At the PBEsol at r2SCAN's lattice level, the complex formed by a beryllium-for-silicon substitution and an oxygen interstitial defect in 4H-silicon carbide (P63mc, No. 186) (4H polytype, charge 0, Cs symmetry) shows a Be–O bond length at the defect (96-site supercell, single k-point) of 1.512 Å.